Computed values

We ran r2SCAN on HSE06 geometries on S substituting for N paired with a missing Ga atom in gallium(III) nitride (GaN) (charge 0, spin 1, about C1 symmetry, nucleus: Ga with 4 N at 1.93 to 1.95 Å, 1.93 Å from the atom with the most spin) (remark: the isotropic part lacks core polarization; in a test radical the isotropic part was over 25% off the all-electron value) and found that its isotropic ⁶⁹Ga hyperfine coupling a is -54.1 MHz and its axial ⁶⁹Ga hyperfine coupling b (A∥ = a + 2b) is 0.62 MHz. We ran r2SCAN on HSE06 geometries on vanadium (V, which isn't a vacancy) on Ga's site in β-Ga2O3 (C2/m) (charge 0, spin 1, on the Ga site with 6 O at a mean 2.00 Å, about Cs symmetry, nucleus: Ga with 4 O at 1.83 to 1.86 Å, 3.33 Å from the atom with the most spin, mean of 2 alike) (remark: the isotropic part lacks core polarization; in a test radical the isotropic part was over 25% off the all-electron value) and found that its isotropic ⁶⁹Ga hyperfine coupling a is 26.2 MHz and its axial ⁶⁹Ga hyperfine coupling b (A∥ = a + 2b) is 1.02 MHz.